| Compound | Symmetry | System | Theory | Remark | Result |
|---|---|---|---|---|---|
| BaLiAgGeSe4 | I-4 | uniaxial strain ε = +2% along [001] | HSE06@PBE | - | computed direct band gap 1.538 eV |
| NiIn2SnO6 | P-6m2 | +1.2% (0001) biaxial strain | PET-OMat-S (machine-learned potential) | - | atomic volume 13.2 Å^3/atom |
| ZrWTaC3 | P3m1 | - | DFT (PBEsol) | - | enthalpy of formation -0.52 eV per atom |
| cubic Laves phase YAl2 | - | -1% (001) biaxial strain | DFT (PBE) | - | lowest zone-center optical phonon frequency (negative if imaginary) 156.5 1/cm |
| Lu2GaScO6 | P-6m2 | uniaxial strain ε = +4.5% along [1-100] | PET-MAD-S 1.6 (machine-learned potential) | - | atomic volume 12.6 Å^3/atom |
| ordered Mo0.5W0.5N | P-6m2 | - | DFT (PBEsol) | - | atomic volume 10.0 Å^3/atom |
| In2GaAlO6 | P-6m2 | -3% (0001) biaxial strain | MS2 | - | computed direct band gap 2.350 eV |
| ordered InTe0.5Se0.5 | - | freestanding sheet, -1% in-plane uniaxial strain perpendicular to the shortest lattice vector | DFT (PBEsol) | without LO-TO splitting | highest optical phonon frequency at Γ 214 1/cm |
| Mn2Mo | P63/mmc | - | PET-OMat-S (machine-learned potential) | - | atomic volume 12.3 Å^3/atom |
| ordered W0.8Mo0.2 | R-3m | +2% (0001) biaxial strain | EAM (force field) | - | E_strained − E_unstrained 20.70 meV/atom; average in-plane stress (tensile positive) 10.25 GPa |
| Fe2Pt3Ni3 | P-4m2 | -3% biaxial strain in the (001) plane, other dimensions held | DFT (PBEsol) | - | nearest-neighbor distance averaged over all atoms 2.518 angstrom; shortest center-to-vertex distance in the Pt coordination polyhedron 2.514 angstrom; maximum distance from Pt to its first-shell neighbors 2.642 angstrom |
| Hf3Co4Ni2Si6 | C2/m | - | DFT (PBEsol) | - | atomic volume 13.0 Å^3/atom |
| InGa3P4 | P-4m2 | - | GFN1-xTB (tight binding) | - | atomic volume 23.2 Å^3/atom |
| MgCdHf2O6 | Pmn21 | - | PET-OMAD-S (machine-learned potential) | - | atomic volume 11.7 Å^3/atom |
| WTi2VS8 | Cmm2 | +2.4% (001) biaxial strain | GFN1-xTB (tight binding) | doubtful: it relaxed to a cell whose proportions differ from the given one's by over 8% | atomic volume 18.8 Å^3/atom |
| VPS4 | - | freestanding sheet | DFT (PBE) | doubtful: it includes the strain energy of another functional's geometry | enthalpy of formation -0.46 eV per atom |
| Cs2LiBiCl6 | Fm-3m | at 4 GPa | PBE0 | - | computed VBM–CBM gap 5.24 eV |
| Na3As-type Na3P | - | - | DFT-LDA | - | computed direct band gap 0.511 eV |
| ordered Sn0.5Si0.5O2 | I41md | - | PBE0 | - | computed direct band gap 4.686 eV |
| Co2NiCu | Pmm2 | -3.6% (001) biaxial strain | MACE-MPA-0 (machine-learned potential) | - | atomic volume 10.7 Å^3/atom |
| Co3Pt3Al2 | Fmmm | AFM stacking of FM (001) layers | WC | - | average DOS within approximately ±0.4 eV of the Fermi level 1.136 states/eV per atom; max. atomic spin moment m_s 1.164 μ_B |
| TiCo | P-6m2 | - | DFT (PBE) | - | calculated density 6.539 g/cm^3; nearest-neighbor distance averaged over all atoms 2.519 angstrom; lattice parameter along the a axis 2.875 angstrom; c-axis length 3.789 angstrom; average distance from the Co site to its 12 nearest neighbors 2.697 angstrom |
| ordered InP0.2As0.8 | I-4m2 | +1.5% (001) biaxial strain | DFT (PBE) | - | lattice parameter along the a axis 4.414 angstrom; c-axis length 30.14 angstrom; calculated density 5.117 g/cm^3; nearest-neighbor distance averaged over all atoms 2.667 angstrom; shortest center-to-vertex distance in the In coordination polyhedron 2.625 angstrom; maximum distance from In to its first-shell neighbors 2.686 angstrom |
| Y2Bi2AsCl | P3m1 | - | vdW-DF-cx | doubtful: it includes the strain energy of another functional's geometry | enthalpy of formation -0.78 eV per atom |
| V3Ni2Si | Fd-3m | - | DFT (PBE) | - | enthalpy of formation -0.30 eV per atom |
| ordered WS1.2Se0.8 | Cm | -1.6% (001) biaxial strain | HSE06@PBE | - | computed direct band gap 1.880 eV |
| SnSi7 | Pm | -1% biaxial strain in the (001) plane | RPBE | - | computed VBM–CBM gap 0.00 eV |
| Ga6PAs5 | P3m1 | -2.4% (10-10) biaxial strain | PBE0@PBE | - | computed VBM–CBM gap 1.79 eV |
| In2Ga2SeTe3 | Pmm2 | under 3 GPa pressure | DFT (PBEsol) | - | average DOS within approximately ±0.2 eV of the Fermi level 0.383 states/eV per atom |
| Ge4SSe2Te | Pm | +1.5% uniaxial strain along [001] | HSE06 hybrid DFT | - | computed direct band gap 1.107 eV |
| BaSrHf2O6 | Imm2 | with the lattice vectors of BaSrTi2O6 | DFT (PBEsol) | without LO-TO splitting | highest optical phonon frequency at Γ 949 1/cm |
| ordered AlP0.75As0.25 | R3m | under +4.5% shear between [0001] and [11-20] | PET-MAD-S 1.6 (machine-learned potential) | - | E_strained − E_unstrained 5.215 meV/atom; shear stress τ 1.789 GPa |